Calculated properties

LDA run on MoSe3 [P21/m] finished: volume = 25 Å³/atom
GGA-PBEsol run on spinel CdY2Se4 [Fd-3m], +2.25% shear strain between [110] and [001] finished: calculated band gap = 0.4 eV
LDA+SOC run on Os [P63/mmc] (remark: doubtful) finished: density of states within about 0.2 eV of the Fermi level = 0.605 states/eV per atom
r²SCAN run on Fe5Li4Sb3O16 [#1] finished: net magnetic moment = 0.2 μB/atom
LDA run on CdNa2Se2O6 [#166] (remark: doubtful: the cell is unstable against strain in DFT) finished: elastic constant C11 = 62.76 GPa, elastic constant C12 = 103.2 GPa, elastic constant C13 = 28.65 GPa, elastic constant C33 = 74.13 GPa, elastic constant C44 = -99.33 GPa
PBE0@PBE run on BN [#194], (0001) plane strained biaxially by -1% finished: calculated band gap = 5.7 eV; vs experiment: unstrained BN (hexagonal (α-BN), P63/mmc): band gap = 6.0 eV (approximate)
GGA-PBEsol run on Mg2ScSe3F [#187], (0001) plane strained biaxially by -3% finished: lattice constant a = 3.675 Å, lattice constant c = 10.37 Å, density = 4.784 g/cm³, mean distance to the nearest neighbour = 2.508 Å, shortest distance from Sc to its first shell of neighbours = 2.122 Å, longest distance from Sc to its first shell of neighbours = 2.122 Å
r²SCAN run on V3CN2 [#155] (remark: doubtful: it includes the strain energy of another functional's geometry) finished: formation energy = -1.0 eV/atom
GGA-PBE run on Al2CuIr [#123] finished: elastic constant C13 = 139.1 GPa, elastic constant C33 = 195.7 GPa, elastic constant C44 = 108.4 GPa, Poisson's ratio (Hill average) = 0.305, longitudinal speed of sound in a polycrystal = 5.242 km/s, transverse speed of sound in a polycrystal = 2.778 km/s
GGA-PBE run on α-Si3N4 [P31c], +1% biaxial strain in the (0001) plane, other dimensions held finished: energy relative to the unstrained cell = 3.470 meV/atom, mean in-plane stress, positive in tension = 5.208 GPa
PET-OMat-S (machine-learned potential) run on Ti2ZrHfBa4O12 [#38], (100) plane strained biaxially by +2% finished: energy relative to the unstrained cell = 8.379 meV/atom, mean in-plane stress, positive in tension = 4.398 GPa
HSE06@PBE run on SnGeSb4S8 [#8] finished: calculated band gap = 0.7 eV
SevenNet-0 (machine-learned potential) run on Hf2TiSnS8, sheet, +3.2% biaxial strain in its plane finished: energy relative to the unstrained cell = 16.88 meV/atom, mean in-plane stress, positive in tension = 2.119 N/m
GGA-PBEsol run on fcc Co, +1% (110) biaxial strain, out-of-plane dimension fixed finished: net magnetic moment = 1.7 μB/atom; vs experiment: unstrained Co (close-packed cubic, Fm-3m): saturation moment per atom = 1.7 μB
vdW-DF2 run on InGaAs2 [P3m1] (remark: doubtful) finished: shear modulus (Hill average) = 23.23 GPa, Young's modulus (Hill average) = 58.25 GPa, elastic constant C11 = 71.15 GPa, elastic constant C12 = 27.65 GPa, elastic constant C13 = 16.66 GPa, elastic constant C33 = 91.12 GPa
PET-MAD-S 1.6 (machine-learned potential) run on BiCu3 [#225] (remark: doubtful: the cell is unstable against strain in DFT) finished: elastic constant C11 = 92.13 GPa, elastic constant C12 = 108.2 GPa, elastic constant C44 = -29.46 GPa
PBE+D3(BJ) run on TaHfVS6 [#156] finished: density = 5.918 g/cm³, mean distance to the nearest neighbour = 2.453 Å, lattice constant a = 3.394 Å, lattice constant c = 16.95 Å, mean distance from the S site to its 3 nearest neighbours = 2.453 Å
HSE06@PBE run on NaBS2 [#26] finished: calculated band gap = 1.4 eV
GGA-PBEsol run on AlY3O6 [#8] finished: formation energy = -3.4 eV/atom
GGA-PBEsol run on GaAl2P3 [#44] (remark: doubtful) finished: mean electron effective mass = 0.33 m_e
GGA-PBE run on Ga3ScO6 [R3], on the lattice of Ga3AlO6 finished: bulk modulus = 263 GPa
PET-OMat-S (machine-learned potential) run on AlSc4Y2N7 [#160] finished: lowest optical phonon at the zone centre (negative if imaginary) = 75.77 cm⁻¹
GGA-PBEsol run on GeCoSi [F-43m] finished: density of states within about 0.2 eV of the Fermi level = 0.422 states/eV per atom, mean Fermi velocity = 6.583 10⁵ m/s, shear modulus (Hill average) = 52.24 GPa, Young's modulus (Hill average) = 141.0 GPa, elastic constant C11 = 211.7 GPa, elastic constant C12 = 128.3 GPa
PET-MAD-S 1.6 (machine-learned potential) run on Zr3HfO8 [#65], pressurized to 6 GPa finished: volume = 11 Å³/atom